First-principles data

Calculations on Sr3Li2Fe2O5Se2 (I4/mmm) with DFT-PBEsol yield a calculated band gap of 0.00 eV.